Calculated properties

Compound & Symmetry & Functional & Result \\
\hline
C$_{14}$H$_{18}$BrNOS & P2$_{1}$ & r²SCAN+rVV10 & size of the N NMR quadrupolar coupling C$_{Q}$ 3.83 MHz; highest-frequency N NQR line 3.14 MHz; zz component of the S electric-field-gradient tensor in its principal axis system -22.6 ×10²¹ V/m²; EFG asymmetry parameter η at the S site 0.70; size of the S NMR quadrupolar coupling C$_{Q}$ 37.9 MHz; highest-frequency S NQR line 20.4 MHz \\
FeO$_{8}$P$_{2}$Te & P$\bar{1}$ & r²SCAN+U & Fe 3d electron count per atom (filled states) 6.2; centroid of the occupied Fe 3d PDOS (E$_{VBM}$ = 0) -3.15 eV; P 3p electron count per atom (filled states) 1.0; centroid of the occupied P 3p PDOS (E$_{VBM}$ = 0) -6.85 eV; Te 5s electron count per atom (filled states) 1.6; centroid of the occupied Te 5s PDOS (E$_{VBM}$ = 0) -10.27 eV \\
AgBi2O3F & P21/m & r²SCAN+rVV10 & effective electron mass in the b direction 0.49 m_0; m$_{e}$* at 2° from c 0.79 m_0; electron effective mass at 2° from the normal to the bc plane 2.4 m_0 \\
Sr2CaNi9 & R-3m & r2SCAN & Ni 3d electron count per atom (filled states) 8.9; band center ε_3d − E$_{F}$ of occupied Ni states -1.73 eV \\